Calculated properties

Calculations on CuNRa (P4/mmm, no. 123) with r²SCAN+rVV10 yield a density of 7.88 g/cm^3, an E_hull (compound itself excluded from the hull) of 117 meV atom⁻¹, an E_coh of 3.81 eV atom⁻¹ and a DOS at the Fermi level of 0.30 per eV per atom.
With r2SCAN, we obtain for ClO3SmTi (C2/m, no. 12) a density of 5.01 g/cm^3 and an E_hull (compound itself excluded from the hull) of -8 meV atom⁻¹.
With r2SCAN, we obtain for HfPV (I4/mmm, no. 139) a density of 9.61 g/cm^3, an E_hull (compound itself excluded from the hull) of 32 meV atom⁻¹, an E_coh of 5.95 eV atom⁻¹ and a DOS at the Fermi level of 0.54 per eV per atom.
With r2SCAN, we obtain for AlO6Sc3 (R-3, no. 148) a density of 3.90 g/cm^3, an E_hull (compound itself excluded from the hull) of -1 meV atom⁻¹ and an E_coh of 6.99 eV atom⁻¹.
Calculations on defect chalcopyrite Al2CdS4 (I-4, no. 82) with PBEsol yield a density of 3.16 g/cm^3. Experiment gives it a density of 3.06 g/cm³ (thiogallate).
Calculations on Pd2PtRb2 (P-3m1, no. 164) with r2SCAN yield a density of 5.12 g/cm^3, an E_hull (compound itself excluded from the hull) of 10 meV atom⁻¹, an E_coh of 3.17 eV atom⁻¹ and a DOS at the Fermi level of 0.49 per eV per atom.
Calculations on CaCuI6Y (C2, no. 5) with r²SCAN+rVV10 yield a density of 4.28 g/cm^3 and an E_coh of 3.45 eV atom⁻¹.
With r2SCAN, we obtain for CePdSi3 (I4mm, no. 107) a density of 6.12 g/cm^3, an E_hull (compound itself excluded from the hull) of 16 meV atom⁻¹, an E_coh of 5.10 eV atom⁻¹ and a DOS at the Fermi level of 0.42 per eV per atom.